First-principles data

Crystal; Space group; System; Functional; Remark; Result
CrHf4; #87; P = 6 GPa; r²SCAN; -; N(E) within ~0.2 eV of EF 1.131 states/eV per atom
CuRu4Ti3; #166; in the Ti3Ru4Al lattice; r²SCAN; -; N(E) within ~0.2 eV of EF 0.651 states/eV per atom
Al3PtHf2; #65; -; DFT-LDA; -; N(E) within ~0.2 eV of EF 0.536 states/eV per atom
Ta3HfCN3; #221; -; r²SCAN; -; "N(E) within ~0.2 eV of EF 0.388 states/eV per atom; shear modulus (VRH average) 165.8 GPa; Young's modulus (Voigt–Reuss–Hill average) 426.7 GPa; elastic constant C11 678.5 GPa; elastic constant C12 161.0 GPa; elastic constant C44 122.1 GPa"
SrCd5; P6/mmm; -; r²SCAN; -; N(E) within ~0.2 eV of EF 0.436 states/eV per atom
Nb2Pd3; Immm; -1.5% uniaxial strain along [010]; WC; -; N(E) within ~0.2 eV of EF 0.724 states/eV per atom
MoTiP2; #164; -; GGA-PBEsol; -; "N(E) within ~0.2 eV of EF 0.454 states/eV per atom; Fermi-surface average of vF 3.183 10⁵ m/s; intraband plasma frequency ωp (isotropic average) 3.339 eV; ωp (basal plane) 3.486 eV; c-axis Drude plasma frequency 3.022 eV; directionally averaged resistivity–mean free path product 17.39 10⁻¹⁶ Ω m²"
In2N; #141; -; GGA-PBEsol; -; N(E) within ~0.2 eV of EF 0.506 states/eV per atom
Ta5Rh; P4/mmm; -2% biaxial strain in the (001) plane; SCAN+rVV10; -; "N(E) within ~0.2 eV of EF 0.741 states/eV per atom; average in-plane normal stress (+ tensile, − compressive) -6.404 GPa"
KAg2CuO2; I4/mmm; -; SOGGA; -; N(E) within ~0.2 eV of EF 0.140 states/eV per atom
Al7Lu2Mg; #115; -; HSE; doubtful; N(E) within ~0.2 eV of EF 0.308 states/eV per atom
VTiN; #123; -; PBEsol+SOC; -; "N(E) within ~0.2 eV of EF 0.780 states/eV per atom; Fermi-surface average of vF 2.759 10⁵ m/s"
Sn2ZrHf3; #115; -; r²SCAN+SOC; -; N(E) within ~0.2 eV of EF 0.661 states/eV per atom
Zn3Ca2Si; #166; -; r²SCAN; -; N(E) within ~0.2 eV of EF 0.404 states/eV per atom
RuIr2Ba; #160; in the BaIr2Ni lattice; HSE; -; "N(E) within ~0.2 eV of EF 0.915 states/eV per atom; Fermi-surface average of vF 3.393 10⁵ m/s"
RuRh2Ta; #123; -; DFT-LDA; -; "N(E) within ~0.2 eV of EF 0.764 states/eV per atom; Fermi-surface average of vF 4.874 10⁵ m/s"
TaPt2Ni; I4/mmm; -; HSE; -; "N(E) within ~0.2 eV of EF 0.308 states/eV per atom; Fermi-surface average of vF 6.676 10⁵ m/s"
InIr2Ti; #123; in the ScIr2In lattice; vdW-DF2; -; "N(E) within ~0.2 eV of EF 0.865 states/eV per atom; Fermi-surface average of vF 2.739 10⁵ m/s"
diamond cubic elemental tin; -; +2% biaxial strain parallel to (111), zero out-of-plane strain; r²SCAN; -; "N(E) within ~0.2 eV of EF 0.050 states/eV per atom; strain energy Es 8.786 meV/atom; average in-plane normal stress (+ tensile, − compressive) 1.897 GPa"
SnS2; I4/mmm; -; rVV10; -; N(E) within ~0.2 eV of EF 0.608 states/eV per atom
Pt2TaS3Se3; #156; uniaxial [1-100] strain of -0.8%; r²SCAN+D3(BJ); -; "N(E) within ~0.2 eV of EF 0.238 states/eV per atom; strain energy Es 0.534 meV/atom; longitudinal stress in uniaxial tension (+) or compression (−) -1.051 GPa"
NbTiBa2O6; #225; P = 6 GPa; r²SCAN+D3(BJ)-ATM; -; N(E) within ~0.2 eV of EF 0.208 states/eV per atom
ZnCuSr2; #160; uniaxial [11-20] strain of +3.6%; HSEsol; -; "N(E) within ~0.2 eV of EF 0.596 states/eV per atom; Fermi-surface average of vF 5.672 10⁵ m/s"
In4AgSb; #12; -; TM; -; N(E) within ~0.2 eV of EF 0.459 states/eV per atom
GaZnCaSr; #216; in the SrCaMgGa lattice; r²SCAN; -; "N(E) within ~0.2 eV of EF 0.617 states/eV per atom; intraband plasma frequency ωp (isotropic average) 4.927 eV; directionally averaged resistivity–mean free path product 14.69 10⁻¹⁶ Ω m²"
B2 cobalt monosilicide; -; ε = +1% along [001], all other strain components zero; HSE; -; "N(E) within ~0.2 eV of EF 0.103 states/eV per atom; spin polarization around the Fermi energy 46.20 %; largest local magnetic moment (spin contribution) 1.082 μ_B; strain energy Es 0.902 meV/atom; longitudinal stress in uniaxial tension (+) or compression (−) 3.014 GPa"
Ba2CoAgC; P4/mmm; at 3 GPa; HSE; -; N(E) within ~0.2 eV of EF 0.464 states/eV per atom
AlLa3O; #221; -; LDA+SOC; -; N(E) within ~0.2 eV of EF 0.660 states/eV per atom
InBiAu; #216; -; rSCAN; -; "N(E) within ~0.2 eV of EF 0.582 states/eV per atom; Fermi-surface average of vF 8.343 10⁵ m/s"
Au5Sr; #216; -; DFT-LDA; doubtful; N(E) within ~0.2 eV of EF 0.341 states/eV per atom
SnNiSb; #166; -; r²SCAN; -; "N(E) within ~0.2 eV of EF 0.486 states/eV per atom; intraband plasma frequency ωp (isotropic average) 5.614 eV; ωp (basal plane) 5.404 eV; c-axis Drude plasma frequency 6.013 eV; directionally averaged resistivity–mean free path product 11.88 10⁻¹⁶ Ω m²; resistivity–mean free path product in the basal plane 12.70 10⁻¹⁶ Ω m²"
orthorhombic osmium diboride; -; (001)-plane biaxial strain: -1%; HSE; -; "N(E) within ~0.2 eV of EF 0.131 states/eV per atom; strain energy Es 4.286 meV/atom; average in-plane normal stress (+ tensile, − compressive) -7.751 GPa"